When ZnGaAl [P3m1] is calculated with PBEsol, the elastic shear modulus is 10 GPa and the Young's modulus is 28 GPa. We ran Ziman's formula (on r²SCAN's electron-phonon coupling, with PBEsol's spin-orbit correction) on Ti2PTe2 [R-3m] (spin-orbit: if heavy) and found that its (1/ρ)(dρ/dT) of the phonon-limited resistivity at 300 K in r2SCAN with any SOC correction is 0.379 % per K. We ran r2SCAN on Be2GaVO6 [P-1] and found that its volume per atom is 9 Å³/atom. When a Cd4SiAs4(110) slab [P21] is calculated with r²SCAN+rVV10 (remark: perhaps lowered by a distortion), the surface energy per unit area is 0.6 J/m². We ran r2SCAN on Mg5Rh6Tl [Immm] and found that its volume per atom is 15 Å³/atom. We ran Boltzmann equation in PET-MAD, on a structure that the potential relaxed and DFT didn't on BaCaSi [F-43m] (temperature: 300) and found that its fractional contribution of the wave-like channel to κ_ph at T = 300 K from the BTE using a machine-learning potential (MLP) is 3.22 %, its fractional four-phonon scattering rate Γ_4/Γ_tot of heat-carrying phonons at 300 K from the Boltzmann transport equation (BTE) using an ML interatomic potential is 18.9 %, its Λ_50 at 300 K (phonon BTE, MLIP) is 75.7 nm, its a-axis lattice thermal conductivity at 300 K (BTE, machine-learned potential) is 3.76 W m⁻¹ K⁻¹, its lattice thermal conductivity along the b axis at 300 K from the Boltzmann transport equation with a machine-learning potential is 3.76 W m⁻¹ K⁻¹ and its c-axis lattice thermal conductivity at 300 K from the Boltzmann transport equation with a machine-learned potential is 3.76 W m⁻¹ K⁻¹. When a Cs2TlAs3P4(110) slab [Cc] is calculated with r²SCAN+rVV10 (remark: may be polar), the surface energy per unit area is 0.3 J/m². When stannite Cu2HgSiTe4 [I-42m] (temperature: 300) is calculated with Boltzmann equation in PET-MAD, on a structure that the potential relaxed and DFT didn't, the fractional contribution of the wave-like channel to κ_ph at T = 300 K from the BTE using a machine-learning potential (MLP) is 2.36 %, the fractional four-phonon scattering rate Γ_4/Γ_tot of heat-carrying phonons at 300 K from the Boltzmann transport equation (BTE) using an ML interatomic potential is 18.4 %, the Λ_50 at 300 K (phonon BTE, MLIP) is 122.8 nm, the a-axis lattice thermal conductivity at 300 K (BTE, machine-learned potential) is 3.06 W m⁻¹ K⁻¹, the lattice thermal conductivity along the b axis at 300 K from the Boltzmann transport equation with a machine-learning potential is 3.06 W m⁻¹ K⁻¹ and the c-axis lattice thermal conductivity at 300 K from the Boltzmann transport equation with a machine-learned potential is 2.77 W m⁻¹ K⁻¹. When Cu2MgGeTe4 [I-42m] is calculated with HSE06, the computed band-gap energy is 1.0 eV. We ran r2SCAN on a ZrGeSi(130) slab [Cmcm] and found that its work function is 4.2 eV. We ran r2SCAN on LiAgCdSnSe4 [I-4] (temperature: 300) and found that its r2SCAN-BTE phonon thermal conductivity at 300 K, maximised over all directions is 1.52 W m⁻¹ K⁻¹, its isotopically pure average lattice thermal conductivity at 300 K (r2SCAN, BTE) is 1.52 W m⁻¹ K⁻¹, its Γ_4ph/Γ_total of heat-carrying phonons (r2SCAN, 300 K) is 29 %, its phonon mean free path at 50% cumulative lattice thermal conductivity at 300 K (BTE, r2SCAN) is 67.8 nm, its BTE-calculated LTC along the a axis at 300 K using r2SCAN is 1.52 W m⁻¹ K⁻¹ and its κ_lat,b (300 K, BTE, r2SCAN) is 1.52 W m⁻¹ K⁻¹. When ScZrN2 [P4/nmm] is calculated with r2SCAN, the volume per atom is 12 Å³/atom. When Zr3Nb3O [Fd-3m] is calculated with r2SCAN, the mass per unit volume is 7.56 g/cc, the energy relative to competing phases is 36 meV per atom, the cohesion energy is 6.44 eV atom⁻¹ and the total density of states (TDOS) at E_F is 0.97 per eV per atom. When AcTa2O6 [P4/mmm] is calculated with r²SCAN+rVV10, the unscreened plasma frequency along a is 3.43 eV, the ħω_p,b is 3.43 eV, the intraband plasma frequency for c-axis polarisation is 3.99 eV and the plasma frequency maximized over polarization directions is 3.99 eV. When Mn3Ni5 [Cmmm] is calculated with r2SCAN, the largest local moment is 3.59 μB, the saturation magnetic polarisation J_s is 0.75 T, the Fermi-level spin polarization magnitude is 52 % and the min(E_non-FM) − E_FM is -23 meV per magnetic atom. In experiments on SnO (P4/nmm), the cohesive energy is 837.1 kJ/mol (standard enthalpy of atomisation at 298 K). In experiments on SnO (tP4, P4/nmm), the density is 6.45 g/cm³. We ran r²SCAN+rVV10 on SnO [Pca21] and found that its mass per unit volume is 5.88 g/cc and its cohesion energy is 4.56 eV atom⁻¹. We ran AMSET without the carriers' screening of phonons (r²SCAN's bands fitted to HSE06's, with spin-orbit coupling) on ordered Mg3As1.5P0.5 [P42/nmc] and found that its Fröhlich scattering fraction for electrons in the impurity-free crystal at 900 K is 98 %, its n-type power factor anisotropy at 900 K (AMSET, best-axis peak over worst-axis value at the same doping) is 1.3, its peak n-type thermoelectric power factor S²σ at 900 K along the most favorable axis, from AMSET is 10.9 μW/(cm K²), its AMSET n-type conductivity at 900 K for n = 10¹⁹ cm⁻³ is 36 S/cm and its μ_n from AMSET at 900 K and 10¹⁹ electrons/cm³ is 22 cm2/V·s. When an ordered Hf0.5Ti0.5N(10-10) slab [P63/mmc] is calculated with r2SCAN, the work function is 3.0 eV. We ran r²SCAN+rVV10 on InGa3As4 [I-42m] (temperature: 300) and found that its r2SCAN-BTE phonon thermal conductivity at 300 K, maximised over all directions is 22.58 W m⁻¹ K⁻¹, its isotopically pure average lattice thermal conductivity at 300 K (r2SCAN, BTE) is 22.24 W m⁻¹ K⁻¹, its τ_4ph⁻¹/τ_tot⁻¹ for heat-carrying modes (r2SCAN-BTE, T = 300 K) is 9.7 %, its phonon mean free path at 50% cumulative lattice thermal conductivity at 300 K (BTE, r2SCAN) is 256.6 nm, its BTE-calculated LTC along the a axis at 300 K using r2SCAN is 22.58 W m⁻¹ K⁻¹ and its κ_lat,b (300 K, BTE, r2SCAN) is 22.58 W m⁻¹ K⁻¹. We ran r2SCAN on CdZn2P2 [P-3m1] and found that its ΔE_f is -0.2 eV atom⁻¹. We ran AMSET without the carriers' screening of phonons (r²SCAN's bands fitted to HSE06's, with spin-orbit coupling) on ordered Mg0.25Hg0.25Cd0.5Se [I-42m] and found that its polar optical phonon (POP) fraction of intrinsic hole scattering at 600 K is 96 %, its ratio of the maximum p-type power factor along the best axis to the worst-axis power factor at the same carrier concentration (AMSET, 600 K) is 1.1, its doping-optimised p-type AMSET power factor along the most favourable axis at 600 K is 8.4 μW/(cm K²), its AMSET electrical conductivity at 600 K for a hole concentration of 10¹⁹ cm⁻³ is 11 S/cm and its AMSET carrier mobility at a p-type doping level of 10¹⁹ cm⁻³ and T = 600 K is 7 cm2/V·s. We ran r²SCAN+rVV10 on the (10-3) surface of HgZn2Be7Te10 [C2] and found that its IP is 5.5 eV. We ran r²SCAN's bands fitted to HSE06's (with spin-orbit coupling) on ordered Cd0.125Zn0.875Se [F-43m] and found that its band gap used in the calculation (HSE06 with spin-orbit coupling) is 2.10 eV. We ran r²SCAN+rVV10 on TlAgMn3Te4 [Ima2] (temperature: 300) (remark: without scattering by spins) and found that its r2SCAN-BTE phonon thermal conductivity at 300 K, maximised over all directions is 0.38 W m⁻¹ K⁻¹, its isotopically pure average lattice thermal conductivity at 300 K (r2SCAN, BTE) is 0.30 W m⁻¹ K⁻¹, its BTE-calculated LTC along the a axis at 300 K using r2SCAN is 0.18 W m⁻¹ K⁻¹, its κ_lat,b (300 K, BTE, r2SCAN) is 0.34 W m⁻¹ K⁻¹ and its phonon thermal conductivity along the c axis at 300 K from r2SCAN Boltzmann transport calculations is 0.38 W m⁻¹ K⁻¹.